YPt [P63/mmc] / r2SCAN (remark: without LO-TO splitting) / highest zone-center phonon 185 cm⁻¹
BrF5 [Cmc21, No. 36] / PBEsol+D3(BJ) (remark: without LO-TO splitting) / highest zone-center phonon 637 cm⁻¹
Ba2Zn2SiGe [P-6m2, No. 187] / PET-MAD-S 1.6 (machine-learned potential) (remark: without LO-TO splitting) / highest zone-center phonon 245 cm⁻¹
Cd2Si2P3As [C2, No. 5] / MACE-MPA-0 (machine-learned potential) (remark: without LO-TO splitting) / highest zone-center phonon 425 cm⁻¹
Ru3As2 [P-3m1], on the lattice of Ru3P2 / PBEsol (remark: without LO-TO splitting) / highest zone-center phonon 363 cm⁻¹
Pt6Al2B [Fm-3m] / PBEsol (remark: without LO-TO splitting) / highest zone-center phonon 666 cm⁻¹
Ga2AlPSb2 [P3m1, No. 156], (10-10)-plane biaxial strain: +2%, cell clamped out of plane / PBEsol (remark: without LO-TO splitting) / highest zone-center phonon 326 cm⁻¹
Mg5ZnSe [P4/mmm, No. 123] / HSE06 (remark: without LO-TO splitting) / highest zone-center phonon 266 cm⁻¹
ordered Cd0.25Hg0.75Te [I-42m, No. 121], shear strain of +2.25% between the [001] and [110] directions / PBEsol (remark: without LO-TO splitting) / highest zone-center phonon 150 cm⁻¹
Ba3SrHf2S8 [C2, No. 5] / PBEsol (remark: without LO-TO splitting) / highest zone-center phonon 379 cm⁻¹
BaSiTeO6 [P-6c2, No. 188] / r2SCAN (remark: without LO-TO splitting) / highest zone-center phonon 815 cm⁻¹
Ca4Cu3AuGa2 [Cm], +2% biaxial strain in the (001) plane / r2SCAN (remark: without LO-TO splitting) / highest zone-center phonon 203 cm⁻¹
NbNi2 [P6/mmm, No. 191], at 12 gigapascals / PET-OMAD-S (machine-learned potential) (remark: without LO-TO splitting) / highest zone-center phonon 305 cm⁻¹
Pt3GeSi2 [C222, No. 21] / r2SCAN (remark: doubtful; without LO-TO splitting) / highest zone-center phonon 354 cm⁻¹
Nb5V [Cmmm, No. 65] / MACE-MPA-0 (machine-learned potential) (remark: without LO-TO splitting) / highest zone-center phonon 219 cm⁻¹
hexagonal close-packed Ir / PET-OMat-S (machine-learned potential) (remark: without LO-TO splitting) / highest zone-center phonon 195 cm⁻¹
tetragonal rutile SnO2, under biaxial strain of -2.4% in the (100) plane / PET-OMat-S+D3(BJ) (machine-learned potential) (remark: without LO-TO splitting) / highest zone-center phonon 743 cm⁻¹; vs measured: unstrained SnO2 (rutile, P42/mnm): highest zone-centre phonon = 776 cm⁻¹ (B2g Raman)
CaIrGaMg [R3m, No. 160] / PET-OMAD-S (machine-learned potential) (remark: without LO-TO splitting) / highest zone-center phonon 352 cm⁻¹
Hf2ZrIr6Pt3 [C2/m, No. 12], (001)-plane biaxial strain: +1.5%, cell clamped out of plane / PET-OMat-S (machine-learned potential) (remark: without LO-TO splitting) / highest zone-center phonon 198 cm⁻¹
Fr2NbOF5 [I4mm, No. 107] / PBEsol (remark: without LO-TO splitting) / highest zone-center phonon 870 cm⁻¹
Zn3Al [I4/mmm] / r2SCAN (remark: without LO-TO splitting) / highest zone-center phonon 243 cm⁻¹
VGaF6 [R-3, No. 148], (0001)-plane biaxial strain: +2.25%, cell clamped out of plane / HSE06 (remark: without LO-TO splitting) / highest zone-center phonon 669 cm⁻¹
BeCu2Cl4 [I-42m, No. 121] / PBEsol (remark: without LO-TO splitting) / highest zone-center phonon 538 cm⁻¹
CsRb2Au3Bi2 [R-3m, No. 166] / PBEsol (remark: without LO-TO splitting) / highest zone-center phonon 160 cm⁻¹